Calculations on a 5-layer stack of BN in Ab Ca Ab Ba Ac stacking (sites lettered from the bottom, anions in capitals) with r2SCAN+rVV10 (remark: not checked against measurements) yield a difference in mean electrostatic potential at the atomic sites (layer 5 minus layer 4, counted from the bottom) of 91.1 mV and an interlayer electron transfer from layer 4 up to layer 5 of -2.97 ×10¹² cm⁻². Calculations on 5-layer WSe2 with AbA BaB AcA BaB AbA stacking (sites lettered from the bottom, anions in capitals) with r2SCAN+rVV10 (remark: not checked against measurements) yield a difference in mean electrostatic potential at the atomic sites (layer 5 minus layer 4, counted from the bottom) of -6.8 mV and an interlayer electron transfer from layer 4 up to layer 5 of 0.11 ×10¹² cm⁻². With r2SCAN+rVV10, we obtain for 5-layer MoS2 with AbA BcB AbA BaB AbA stacking (sites lettered from the bottom, anions in capitals) (remark: not checked against measurements) a difference in mean electrostatic potential at the atomic sites (layer 5 minus layer 4, counted from the bottom) of -7.4 mV and an interlayer electron transfer from layer 4 up to layer 5 of 0.07 ×10¹² cm⁻². With r2SCAN+rVV10, we obtain for 5L-WS2 in the AbA-BcB-AbA-BcB-AbA configuration (sites lettered from the bottom, anions in capitals) (remark: not checked against measurements) a difference in mean electrostatic potential at the atomic sites (layer 5 minus layer 4, counted from the bottom) of 46.0 mV and an interlayer electron transfer from layer 4 up to layer 5 of -1.65 ×10¹² cm⁻².